First-principles data

Ti3Co5Al2 in P4/mmm, No. 123 / DFT-PBEsol / transverse elastic wave velocity in the polycrystal 3.440 km s⁻¹ / Debye temperature derived from elastic moduli 497.8 K
W4Co8NiPt3 in I4/mmm, No. 139 / MACE-MPA-0 (machine-learned potential) / transverse elastic wave velocity in the polycrystal 3.096 km s⁻¹ / Debye temperature derived from elastic moduli 439.0 K
TiMo2Si5Ge in C2 / PET-OMat-S (machine-learned potential) / transverse elastic wave velocity in the polycrystal 4.646 km s⁻¹ / Debye temperature derived from elastic moduli 634.5 K
LaPt3Au in Imm2 / DFT-PBEsol / transverse elastic wave velocity in the polycrystal 1.147 km s⁻¹ / Debye temperature derived from elastic moduli 145.1 K
CsKMg2SbAs in Imm2, No. 44 / PET-MAD-S 1.6 (machine-learned potential) / transverse elastic wave velocity in the polycrystal 2.004 km s⁻¹ / Debye temperature derived from elastic moduli 207.1 K
TaTi3Mo2Pt2 in I4mm, No. 107 / EAM (force field) / transverse elastic wave velocity in the polycrystal 2.300 km s⁻¹ / Debye temperature derived from elastic moduli 301.9 K
Fe3Pt2Ni5 in P4/mmm, No. 123 / DFT-PBEsol / transverse elastic wave velocity in the polycrystal 2.830 km s⁻¹ / Debye temperature derived from elastic moduli 414.8 K
Co4Si3Ge in Cm / PET-OMat-S (machine-learned potential) / transverse elastic wave velocity in the polycrystal 3.795 km s⁻¹ / Debye temperature derived from elastic moduli 544.2 K
Y3PdPtCd4 in Cm / PET-OMAD-S (machine-learned potential) / transverse elastic wave velocity in the polycrystal 1.795 km s⁻¹ / Debye temperature derived from elastic moduli 213.8 K
La2Y2Al3Ga in P-4m2 / PET-OMAD-S (machine-learned potential) / transverse elastic wave velocity in the polycrystal 2.079 km s⁻¹ / Debye temperature derived from elastic moduli 239.9 K
Mo3W5N8 in C2/m, No. 12 / PET-OMat-S (machine-learned potential) / transverse elastic wave velocity in the polycrystal 3.911 km s⁻¹ / Debye temperature derived from elastic moduli 597.5 K
CoCu7Al2 in Pm / PET-OMat-S (machine-learned potential) / transverse elastic wave velocity in the polycrystal 2.448 km s⁻¹ / Debye temperature derived from elastic moduli 354.4 K